tetragonal Ag5 Ca1 F8 in I4̄, #82
functional: r2SCAN
electron mass (in the ab plane): 7.8 m_e
electron mass (along c): 29 m_e

monoclinic Cl7 Cs1 Ge2 Rb2 in C2/m, #12
functional: r²SCAN+rVV10
electron mass (along a): 0.28 m_e
electron mass (along b): 0.30 m_e
electron mass (normal to the ab plane): 12 m_e

monoclinic Ge1 K3 Se3 in C2/m, #12
functional: r²SCAN+rVV10
electron mass (at 3° from c): 0.49 m_e
electron mass (along b): 0.74 m_e
electron mass (at 3° from the normal to the bc plane): 0.92 m_e

monoclinic B1 Br1 Cd1 F4 in C2/m, #12
functional: r²SCAN+rVV10
electron mass (at 10° from the normal to the ab plane): 0.48 m_e
electron mass (at 10° from a): 0.58 m_e
electron mass (along b): 0.71 m_e

orthorhombic Cu1 Pr2 S5 Tm1 in Cmc2₁, #36
functional: r2SCAN
electron mass (along a): 1.2 m_e
electron mass (along c): 1.3 m_e
electron mass (along b): 2.5 m_e

triclinic Ba1 Ce1 Cr1 O6 Sr1 in P1, #1
functional: r²SCAN+U
electron mass (at 20° from [1−10]): 1.2 m_e
electron mass (at 19° from [110]): 1.6 m_e

tetragonal Ce1 O7 Rb1 Ta2 in P4/mmm, #123
functional: r²SCAN+U
electron mass (in the ab plane): 0.38 m_e

rhombohedral Cl1 I1 Tl2 in R3m, #160
functional: r²SCAN+rVV10
electron mass (in the ab plane): 0.50 m_e
electron mass (along c): 0.66 m_e

triclinic Ca2 Mn1 O6 Sb1 in P1̄, #2
functional: r²SCAN+U
electron mass (at 22° from [1−10]): 1.6 m_e
electron mass (at 22° from the normal to the ab plane): 1.8 m_e
electron mass (at 6° from [110]): 3.8 m_e

orthorhombic F5 K1 Se1 in Pnma, #62
functional: r2SCAN
electron mass (along a): 0.85 m_e
electron mass (along b): 1.3 m_e
electron mass (along c): 1.7 m_e

monoclinic C₁₀H₁₀N₄O in Cc, #9
functional: r²SCAN+rVV10
electron mass (at 2° from [101]): 15 m_e

C8H12Br4CuN6 in P21/c
functional: r²SCAN+rVV10
electron mass (at 2° from the normal to the ab plane): 18 m_e
electron mass (along b): 37 m_e